Calculated properties

* CrSiF6 in P-1, (10-1) surface, ending in F over F and F: r2SCAN+U γ_surf 0.35 J/m2
* bulk 2H-molybdenum disulphide, migration of the Fe interstitial, neutral, unpaired electrons: 2: RPA+ on HSE06's orbitals (remark: By the program's test, r2SCAN's top is a crossing of two electronic states, and not a smooth saddle; In r2SCAN, at the highest saddle, 1.0 electrons are in levels that lie above the host's conduction edge or under 0.15 eV below it, so they may be the host's, and the defect may not hold this charge there; In earlier runs, with structures that HSE06 relaxed itself, its barrier was 0.41 eV, so r2SCAN's may not suit this or the later methods; HSE06's gap at that k-point is only 0.38 eV in one structure, and the RPA is unsure at small gaps; The program warned of gap_may_close; this method missed its lab check) migration energy within the (0 0 1) plane 0.37 eV
* BaHf(PO4)2 in P-3m1, F on O's site, site 2d at 1/3 2/3 0.06, in the growth that favours it most: r2SCAN with HSE06 band edges (remark: The perfect crystal gains by a distortion that a defect or a carrier set off in another calculation, so it is probably unstable at 0 K, and these numbers are for the undistorted form) energy of formation for net charge +1 with the electron chemical potential at the VBM -3.08 eV, energy of formation for net charge -1 with the electron chemical potential at the VBM 5.89 eV
* samarium iodate (Sm(IO3)3) in P21/c, #14, Cl incorporated on the O sublattice (ClO), site 4e at 0.36 0.66 0.05, in equilibrium with the phases into which the crystal would decompose: r2SCAN with HSE06 band edges energy of formation for net charge +1 with the electron chemical potential at the VBM -0.03 eV, energy of formation for net charge -1 with the electron chemical potential at the VBM 5.04 eV